Computed values

[rev-vdW-DF2] Cs3K2AuAs2, (11-20) film, about 9 Å thick (on the ordered crystal's own axes), with Ag for the outermost Au (remark: doubtful: the gap is so narrow that the bands may be crossed or inverted): theoretical bandgap = 0.11 eV
[r²SCAN] AlCoCu2 (space group C2/m), (010) facet, d_slab = 8.1 Å: net spin moment = 0.33 μ_B/atom
[r2SCAN+D4] MgZn3O4 (space group I4/mmm), (100) surface, 6.4 Å film: IP = 4.88 eV
[LDA] NiSbSn (space group R-3m), (0001) facet, d_slab = 7.0 Å: density of states N(E) averaged over approximately E_F ± 0.2 eV = 0.644 states/eV per atom
[HSE12] Mo2Nb3W3 (space group Immm): density of states N(E) averaged over approximately E_F ± 0.2 eV = 0.378 states/eV per atom
[r²SCAN] PPd2 (space group Fm-3m), platinum replacing palladium (PtPd), 1 out of 16: substitutional energy = 0.10 eV
[LDA] chalcopyrite copper gallium telluride, germanium replacing copper (GeCu), 1 out of 16 (remark: doubtful: it includes the strain energy of another functional's geometry): substitutional energy = 1.94 eV
[HSEsol] Sc3Zr (space group P4/mmm), (110) surface, 6.8 Å film: density of states N(E) averaged over approximately E_F ± 0.2 eV = 1.298 states/eV per atom
[HSE06] Pt7Ru5 (space group Cm), neutral interstitial carbon (C_i), supercell size: 36 atoms, chemical potential limit: Pt-rich (remark: doubtful: it includes the strain energy of another functional's geometry): defect formation enthalpy ΔH_f = 1.38 eV
[PBEsol] AsIn2Pd3 (space group Cmc2_1), (100) facet, d_slab = 11.6 Å (remark: doubtful: the cells may differ in a second way, such as a distortion that only some of them made, so their differences needn't come from the stated change): electron work function = 4.31 eV
[r²SCAN] Pb8Se3Te5 (space group Pmm2), neutral Te vacancy (site 1 of 3), 32-atom cell: theoretical largest spacing between adjacent energy levels near the Fermi level = 0.303 eV, theoretical HOMO-LUMO energy gap ΔE_HL = 0.125 eV
[PET-OMAD-S (machine-learned potential)] VW3 (space group Immm): elastic tensor component C44 = 97.38 GPa, Voigt-Reuss-Hill Poisson ratio ν_VRH = 0.334, v_L (polycrystal) = 4.894 km s⁻¹, shear sound speed (polycrystalline) = 2.443 km s⁻¹, elastic-constant Debye temperature T_D = 330.6 K
[PET-OMAD-S (machine-learned potential)] Bi2HgSn (space group Fm-3m), (110) facet, d_slab = 5.4 Å: specific surface energy = 0.28 J m⁻²
[LDA] TiAu4 (space group C2/m), Pb substituting for Ti, 1 in 6 (remark: doubtful: it includes the strain energy of another functional's geometry): substitutional energy = 2.32 eV
[HSE06] CaH4Pt (space group Immm): electron band mass = 0.26 m_0
[TM] SbTeTi (space group C2/m), neutral titanium on the tellurium site (TiTe), 30-atom host supercell (remark: doubtful: the average over energy may be far from the value at the Fermi level itself, and can even change the other way): density of states N(E) averaged over approximately E_F ± 0.4 eV = 0.495 states/eV per atom
[r²SCAN] Al8Pt4RuW (space group C2/m): density of states N(E) averaged over approximately E_F ± 0.4 eV = 0.448 states/eV per atom, formation energy referenced to the R-3m phases of RuPt2Al4 and WPt2Al4 = 6.357 meV per atom
[TM] MgPd6Ta (space group P4/mmm), indium replacing magnesium (InMg), 1 out of 4: density of states N(E) averaged over approximately E_F ± 0.4 eV = 0.451 states/eV per atom
[PBEsol] Ru2V3W, (010) surface slab, ~13 Å slab cut parallel to {110} of the cubic parent structure, with Mn occupying the outermost Ru sites: electron work function = 4.81 eV
[r²SCAN] Cu2Sb3 (space group R-3c), (10-11) surface, 5.6 Å film (remark: doubtful): density of states N(E) averaged over approximately E_F ± 0.2 eV = 0.261 states/eV per atom
[PBEsol] GeRu2Sn (space group P4/mmm), (110) facet, d_slab = 4.4 Å: specific surface energy = 1.53 J m⁻²
[PBEsol] CaGa2PdPt (space group P4/nmm): bulk elastic modulus = 109 GPa
[PBEsol+SOC] Cu2Sn3, (0001) film, about 13 Å thick, with Sb for the outermost Sn (remark: doubtful): electron work function = 4.68 eV
[HSE06] MgZr2 (space group C2/m), (10-11) facet, d_slab = 13.7 Å: density of states N(E) averaged over approximately E_F ± 0.2 eV = 0.637 states/eV per atom